Calculations on Fr$_{2}$S$_{3}$ (Cmc2$_{1}$) with r2SCAN meta-GGA yield a formation energy per atom of -0.96 eV/atom.